Computed values

Within PET-OMat-S (machine-learned potential), the CaF2-type cobalt disilicide(1 1 1) surface (18.4 Å thick film) is found to have a surface formation energy of 1.28 J/m².
The (100) surface of rutile SnO2 in P42/mnm (11.9 Å film) was studied in CHGNet 0.3.0 (machine-learned potential), where its surface formation energy equals 0.94 J/m².
The point defect Se(Cl) (7-fold site) in Cl3 Cs2 Li1 in P2_1/m (1/12 substitution) was studied in DFT-PBE, where its total spin moment per cell equals 1.002 μ_B and its largest atomic spin magnetic moment equals 0.502 μ_B.
the Fe1 Nb1 Zn2(1 1 0) surface in P4/mmm (7.7 Å thick film) was studied in DFT-PBEsol, where its average nearest-neighbour interatomic distance equals 2.540 Å, its film thickness (nucleus to nucleus) equals 5.849 Å and its shortest nearest-neighbor distance equals 2.439 Å.
Within DFT-PBEsol, the point defect Ni(Rh) in Mo1 Rh1 in R-3m (-1% equibiaxial strain in (0001) ∥ cubic {111}, replacing 1 in every 16) is found to have a density of states N(E) averaged over approximately EF ± 0.4 eV of 0.960 states/eV per atom.
the copper indium oxide(11-20) surface in P3m1 (7.0 Å thick film) was studied in DFT-PBE, where its EA equals 4.65 eV.
Within DFT (r2SCAN), the point defect Co(Fe) in C15 HfFe2 (1/16 substitution) (remark: doubtful: it includes the strain energy of another functional's geometry) is found to have an energy of substitution of -0.15 eV.
In experiments on GaP (zincblende, F-43m), the electron affinity is 3.65 eV (300 K). the 2H-gallium(III) phosphide(10-10) surface (6.7 Å thick film) was studied in revPBE+D3, where its EA equals 3.56 eV.
Within MACE-MPA-0 (machine-learned potential), the (10-10) surface of sudburyite (PdSb) in P63/mmc (10.6 Å film) is found to have a surface formation energy of 0.57 J/m².
Experimentally, bulk InN (zincblende, F-43m) has a band gap of 0.61 eV (direct). the indium(III) nitride(1 1 0) surface in F-43m (7.1 Å thick film) was studied in BLYP, where its calculated Eg equals 0.61 eV.
Y3Ti5CdSi6 in P31m was studied in DFT-PBEsol, where its density of states N(E) averaged over approximately EF ± 0.4 eV equals 0.768 states/eV per atom, its DOS spin polarization near EF equals -0.60 %, its largest atomic spin magnetic moment equals 0.534 μ_B and its alloy formation enthalpy from the P-3m1 parent compounds YTi2Si2 and YCd2Si2 equals -4.096 meV per atom.
Within vdW-DF-C09, a sheet of WMoSTe3 in Pmc21 (1 layer) (remark: doubtful) is found to have an IP of 4.79 eV.